Computed values

[DFT-r2SCAN] Ta2NbNi3Al6 in Cm, neutral Ta vacancy (next to 7 Al, 5 Ni and 2 Ta), 36-atom cell, from the pure elements: formation energy = 1.59 eV
[DFT-PBEsol] K4I3Cl in Pm-3m: polycrystalline P-wave velocity = 2.759 km s⁻¹, polycrystalline shear wave velocity = 1.515 km s⁻¹, Debye temperature (elastic) = 147.0 K
[revTPSS] Ag2Ga2GeO6 in C2/m: m_e* = 0.38 mₑ
[BLYP] Ti₂CrRh in No. 123, neutral vacant Cr site, 32-atom cell, from the pure elements (remark: doubtful: it includes the strain energy of another functional's geometry): formation energy = 1.24 eV
[SevenNet-l3i5 (machine-learned potential)] CrNi₁₄Cu in No. 123, neutral vacant Ni site (site 2 of 5), 32-atom cell, from the pure elements: formation energy = 1.51 eV
[PET-OMat-S (machine-learned potential)] HfZrAsP(112̄0) surface in No. 187, 3.7 Å film: surface formation energy = 1.19 J/m²
[TASK] Mg2IrInO6 in R3, Ru substituting for Ir, 1 in 4 (remark: not the ground state): net spin magnetization integrated over the cell = 9 Bohr magnetons, maximum local spin moment = 2.159 Bohr magnetons
[OFR2] In₅SnSb₃Te in No. 1, Ge-on-In substitution (site 5 of 5), 1 in 15 (remark: doubtful: it includes the strain energy of another functional's geometry): energy of substitution = 1.27 eV